{"formula": "Ti4ZnIn3", "sg": "P4/mmm, #123", "xc": "DFT-r2SCAN", "electric field gradient Vzz at Zn [×10²¹ V/m²]": -4.95, "Zn quadrupolar asymmetry parameter ηQ": 0.00, "magnitude of CQ(Zn) [MHz]": 14.6, "highest zero-field quadrupole resonance frequency of the Zn nuclei [MHz]": 4.38}
{"formula": "Li2CdGeO4", "sg": "Pmn21", "xc": "DFT-r2SCAN", "electric field gradient Vzz at Li [×10²¹ V/m²]": 0.027, "Li quadrupolar asymmetry parameter ηQ": 0.31, "magnitude of CQ(Li) [MHz]": 0.026, "highest zero-field quadrupole resonance frequency of the Li nuclei [MHz]": 0.013, "electric field gradient Vzz at Cd [×10²¹ V/m²]": -7.20, "Cd quadrupolar asymmetry parameter ηQ": 0.41}
{"formula": "ZnSn(SO4)3", "sg": "R3c, #161", "xc": "DFT-r2SCAN", "electric field gradient Vzz at S [×10²¹ V/m²]": -3.87, "S quadrupolar asymmetry parameter ηQ": 0.44, "magnitude of CQ(S) [MHz]": 6.49, "highest zero-field quadrupole resonance frequency of the S nuclei [MHz]": 3.35}
{"formula": "ordered Zr0.25Ti0.75Au", "sg": "P4mm, #99", "xc": "DFT-r2SCAN", "electric field gradient Vzz at Zr [×10²¹ V/m²]": 4.02, "Zr quadrupolar asymmetry parameter ηQ": 0.00, "magnitude of CQ(Zr) [MHz]": 17.1, "highest zero-field quadrupole resonance frequency of the Zr nuclei [MHz]": 5.13}
{"formula": "InSn2Bi", "sg": "R3m, #160", "xc": "r2SCAN+rVV10", "electric field gradient Vzz at In [×10²¹ V/m²]": 3.21, "In quadrupolar asymmetry parameter ηQ": 0.00, "magnitude of CQ(In) [MHz]": 59.9, "highest zero-field quadrupole resonance frequency of the In nuclei [MHz]": 9.98, "electric field gradient Vzz at Bi [×10²¹ V/m²]": 29.1, "Bi quadrupolar asymmetry parameter ηQ": 0.00}
{"formula": "Pt5AuZn2", "sg": "Pbam, #55", "xc": "DFT-r2SCAN", "electric field gradient Vzz at Zn [×10²¹ V/m²]": -0.47, "Zn quadrupolar asymmetry parameter ηQ": 0.98, "magnitude of CQ(Zn) [MHz]": 1.40, "highest zero-field quadrupole resonance frequency of the Zn nuclei [MHz]": 0.371}
{"formula": "AgSbAsO6", "sg": "C2/c", "xc": "DFT-r2SCAN", "electric field gradient Vzz at As [×10²¹ V/m²]": 4.41, "As quadrupolar asymmetry parameter ηQ": 0.13, "magnitude of CQ(As) [MHz]": 33.2, "highest zero-field quadrupole resonance frequency of the As nuclei [MHz]": 16.6}
{"formula": "Ni15InAl4", "sg": "P4/mmm", "xc": "DFT-r2SCAN", "electric field gradient Vzz at In [×10²¹ V/m²]": 1.68, "In quadrupolar asymmetry parameter ηQ": 0.00, "magnitude of CQ(In) [MHz]": 31.4, "highest zero-field quadrupole resonance frequency of the In nuclei [MHz]": 5.24}
{"formula": "ordered In0.25Al0.75BO3", "sg": "R32, #155", "xc": "DFT-r2SCAN", "electric field gradient Vzz at In [×10²¹ V/m²]": -3.54, "In quadrupolar asymmetry parameter ηQ": 0.00, "magnitude of CQ(In) [MHz]": 66.1, "highest zero-field quadrupole resonance frequency of the In nuclei [MHz]": 11.0, "electric field gradient Vzz at Al [×10²¹ V/m²]": -0.39, "Al quadrupolar asymmetry parameter ηQ": 0.25}
{"formula": "Ta6Cr5Ru", "sg": "Immm, #71", "xc": "DFT-r2SCAN", "electric field gradient Vzz at Ru [×10²¹ V/m²]": -0.41, "Ru quadrupolar asymmetry parameter ηQ": 0.58, "magnitude of CQ(Ru) [MHz]": 4.61, "highest zero-field quadrupole resonance frequency of the Ru nuclei [MHz]": 1.31}
{"formula": "SnAsI5", "sg": "P-1", "xc": "r2SCAN+rVV10", "electric field gradient Vzz at Sn [×10²¹ V/m²]": -4.09, "Sn quadrupolar asymmetry parameter ηQ": 0.35, "electric field gradient Vzz at As [×10²¹ V/m²]": -8.29, "As quadrupolar asymmetry parameter ηQ": 0.46, "magnitude of CQ(As) [MHz]": 62.3, "highest zero-field quadrupole resonance frequency of the As nuclei [MHz]": 32.3}
{"formula": "MnTa3S8", "sg": "P63mc, #186", "xc": "DFT-r2SCAN", "electric field gradient Vzz at Mn [×10²¹ V/m²]": -0.71, "Mn quadrupolar asymmetry parameter ηQ": 0.00, "magnitude of CQ(Mn) [MHz]": 5.67, "highest zero-field quadrupole resonance frequency of the Mn nuclei [MHz]": 1.70, "electric field gradient Vzz at Ta [×10²¹ V/m²]": 13.0, "Ta quadrupolar asymmetry parameter ηQ": 0.38}
{"formula": "SrMg2In", "sg": "P4/nmm, #129", "xc": "DFT-r2SCAN", "electric field gradient Vzz at Sr [×10²¹ V/m²]": 2.71, "Sr quadrupolar asymmetry parameter ηQ": 0.00, "magnitude of CQ(Sr) [MHz]": 20.0, "highest zero-field quadrupole resonance frequency of the Sr nuclei [MHz]": 3.34, "electric field gradient Vzz at In [×10²¹ V/m²]": -3.24, "In quadrupolar asymmetry parameter ηQ": 0.00}
{"formula": "BiIn3S6", "sg": "P21/m, #11", "xc": "r2SCAN+rVV10", "electric field gradient Vzz at Bi [×10²¹ V/m²]": -16.6, "Bi quadrupolar asymmetry parameter ηQ": 0.09, "magnitude of CQ(Bi) [MHz]": 169, "highest zero-field quadrupole resonance frequency of the Bi nuclei [MHz]": 28.2}
{"formula": "IrAgZn4", "sg": "C2/m", "xc": "DFT-r2SCAN", "electric field gradient Vzz at Ag [×10²¹ V/m²]": 2.92, "Ag quadrupolar asymmetry parameter ηQ": 0.44}
{"formula": "La3WO6Cl3", "sg": "P63/m, #176", "xc": "DFT-r2SCAN", "electric field gradient Vzz at O [×10²¹ V/m²]": 3.69, "O quadrupolar asymmetry parameter ηQ": 0.85, "magnitude of CQ(O) [MHz]": 2.28, "highest zero-field quadrupole resonance frequency of the O nuclei [MHz]": 0.619, "electric field gradient Vzz at Cl [×10²¹ V/m²]": -3.32, "Cl quadrupolar asymmetry parameter ηQ": 0.50}
{"formula": "V3Mn8Ga", "sg": "P3m1, #156", "xc": "DFT-r2SCAN", "electric field gradient Vzz at Ga [×10²¹ V/m²]": -3.33, "Ga quadrupolar asymmetry parameter ηQ": 0.00, "magnitude of CQ(Ga) [MHz]": 13.8, "highest zero-field quadrupole resonance frequency of the Ga nuclei [MHz]": 6.89}
{"formula": "Sr2As", "sg": "Pnnm", "xc": "r2SCAN+rVV10", "electric field gradient Vzz at Sr [×10²¹ V/m²]": 8.71, "Sr quadrupolar asymmetry parameter ηQ": 0.97, "magnitude of CQ(Sr) [MHz]": 64.2, "highest zero-field quadrupole resonance frequency of the Sr nuclei [MHz]": 9.84, "electric field gradient Vzz at As [×10²¹ V/m²]": -3.71, "As quadrupolar asymmetry parameter ηQ": 0.66}
{"formula": "YBi3O6", "sg": "R-3, #148", "xc": "DFT-r2SCAN", "electric field gradient Vzz at Bi [×10²¹ V/m²]": 37.9, "Bi quadrupolar asymmetry parameter ηQ": 0.92, "magnitude of CQ(Bi) [MHz]": 387, "highest zero-field quadrupole resonance frequency of the Bi nuclei [MHz]": 59.9}
{"formula": "BaPdRhO6", "sg": "P312, #149", "xc": "DFT-r2SCAN", "electric field gradient Vzz at Ba [×10²¹ V/m²]": -12.6, "Ba quadrupolar asymmetry parameter ηQ": 0.00, "magnitude of CQ(Ba) [MHz]": 72.1, "highest zero-field quadrupole resonance frequency of the Ba nuclei [MHz]": 36.0, "electric field gradient Vzz at Rh [×10²¹ V/m²]": 4.25, "Rh quadrupolar asymmetry parameter ηQ": 0.00}
{"formula": "Y3Co4Ge4", "sg": "I-43m, #217", "xc": "DFT-r2SCAN", "electric field gradient Vzz at Y [×10²¹ V/m²]": -16.2, "Y quadrupolar asymmetry parameter ηQ": 0.00, "electric field gradient Vzz at Co [×10²¹ V/m²]": 0.03, "electric field gradient Vzz at Ge [×10²¹ V/m²]": -10.8, "Ge quadrupolar asymmetry parameter ηQ": 0.00, "magnitude of CQ(Ge) [MHz]": 51.0}
{"formula": "GeSiSe3", "sg": "C2/m, #12", "xc": "r2SCAN+rVV10", "electric field gradient Vzz at Ge [×10²¹ V/m²]": -7.08, "Ge quadrupolar asymmetry parameter ηQ": 0.24, "magnitude of CQ(Ge) [MHz]": 33.6, "highest zero-field quadrupole resonance frequency of the Ge nuclei [MHz]": 5.57, "electric field gradient Vzz at Si [×10²¹ V/m²]": -1.41, "Si quadrupolar asymmetry parameter ηQ": 0.28}
{"formula": "Hf6Ga2B", "sg": "P-62m, #189", "xc": "DFT-r2SCAN", "electric field gradient Vzz at Ga [×10²¹ V/m²]": 9.64, "Ga quadrupolar asymmetry parameter ηQ": 0.00, "magnitude of CQ(Ga) [MHz]": 39.8, "highest zero-field quadrupole resonance frequency of the Ga nuclei [MHz]": 19.9, "electric field gradient Vzz at B [×10²¹ V/m²]": -1.14, "B quadrupolar asymmetry parameter ηQ": 0.00}
{"formula": "Nb2V2W3", "sg": "C2/m, #12", "xc": "DFT-r2SCAN", "electric field gradient Vzz at Nb [×10²¹ V/m²]": -2.95, "Nb quadrupolar asymmetry parameter ηQ": 0.71, "magnitude of CQ(Nb) [MHz]": 22.8, "highest zero-field quadrupole resonance frequency of the Nb nuclei [MHz]": 3.65, "electric field gradient Vzz at V [×10²¹ V/m²]": -0.98, "V quadrupolar asymmetry parameter ηQ": 0.68}
{"formula": "Ba2Pd12As7", "sg": "P-3, #147", "xc": "DFT-r2SCAN", "electric field gradient Vzz at Ba [×10²¹ V/m²]": 2.21, "Ba quadrupolar asymmetry parameter ηQ": 0.00, "magnitude of CQ(Ba) [MHz]": 12.6, "highest zero-field quadrupole resonance frequency of the Ba nuclei [MHz]": 6.31}
{"formula": "LaIrAuSn2", "sg": "P4/nmm", "xc": "DFT-r2SCAN", "electric field gradient Vzz at La [×10²¹ V/m²]": 6.03, "La quadrupolar asymmetry parameter ηQ": 0.00, "magnitude of CQ(La) [MHz]": 30.0, "highest zero-field quadrupole resonance frequency of the La nuclei [MHz]": 6.44}
{"formula": "SrAg2GaSn", "sg": "Imm2, #44", "xc": "DFT-r2SCAN", "electric field gradient Vzz at Sr [×10²¹ V/m²]": -2.39, "Sr quadrupolar asymmetry parameter ηQ": 0.80, "magnitude of CQ(Sr) [MHz]": 17.6, "highest zero-field quadrupole resonance frequency of the Sr nuclei [MHz]": 2.77, "electric field gradient Vzz at Ga [×10²¹ V/m²]": 1.14, "Ga quadrupolar asymmetry parameter ηQ": 0.82}
{"formula": "Rb4KCu3F12", "sg": "I4/mmm, #139", "xc": "DFT-r2SCAN", "electric field gradient Vzz at Rb [×10²¹ V/m²]": 3.05, "Rb quadrupolar asymmetry parameter ηQ": 0.27, "magnitude of CQ(Rb) [MHz]": 9.85, "highest zero-field quadrupole resonance frequency of the Rb nuclei [MHz]": 4.98, "electric field gradient Vzz at K [×10²¹ V/m²]": -1.38, "K quadrupolar asymmetry parameter ηQ": 0.00}
{"formula": "BaPdPtGa5", "sg": "Imm2, #44", "xc": "DFT-r2SCAN", "electric field gradient Vzz at Ba [×10²¹ V/m²]": 9.31, "Ba quadrupolar asymmetry parameter ηQ": 0.20, "magnitude of CQ(Ba) [MHz]": 53.1, "highest zero-field quadrupole resonance frequency of the Ba nuclei [MHz]": 26.7}
{"formula": "Sr2LaPd4Ge4", "sg": "Immm", "xc": "DFT-r2SCAN", "electric field gradient Vzz at Sr [×10²¹ V/m²]": 1.06, "Sr quadrupolar asymmetry parameter ηQ": 0.19, "magnitude of CQ(Sr) [MHz]": 7.79, "highest zero-field quadrupole resonance frequency of the Sr nuclei [MHz]": 1.29, "electric field gradient Vzz at La [×10²¹ V/m²]": -4.19, "La quadrupolar asymmetry parameter ηQ": 0.77}
{"formula": "C18H15AlCl3P", "sg": "P-1, #2", "xc": "r2SCAN+rVV10", "electric field gradient Vzz at Al [×10²¹ V/m²]": 0.99, "Al quadrupolar asymmetry parameter ηQ": 0.71, "magnitude of CQ(Al) [MHz]": 3.51, "highest zero-field quadrupole resonance frequency of the Al nuclei [MHz]": 0.975, "electric field gradient Vzz at P [×10²¹ V/m²]": -6.94, "P quadrupolar asymmetry parameter ηQ": 0.04}
{"formula": "BaTaS3", "sg": "Pm-3m, #221", "xc": "DFT-r2SCAN", "electric field gradient Vzz at Ba [×10²¹ V/m²]": 0.00, "electric field gradient Vzz at Ta [×10²¹ V/m²]": 0.00, "electric field gradient Vzz at S [×10²¹ V/m²]": 2.91, "S quadrupolar asymmetry parameter ηQ": 0.00, "magnitude of CQ(S) [MHz]": 4.88, "highest zero-field quadrupole resonance frequency of the S nuclei [MHz]": 2.44}